Calculated properties

Formula  Space group  Case  Method  Result
AcPb3  Cmcm  (151) surface  r2SCAN meta-GGA  surface energy 0.6 J/m2
monoclinic Al4Ga3Ag2TlSe12  P21, no. 4  -  r2SCAN meta-GGA  shear modulus 18 GPa; Young's modulus 44 GPa
hexagonal BiPb2In(11-22) surface  P-6m2, no. 187  -  r2SCAN+rVV10  surface energy 0.5 J/m2
monoclinic ordered CsBr0.5Cl2.5  P21/m, no. 11  -  r2SCAN meta-GGA  net magnetic moment 0.0 μB/atom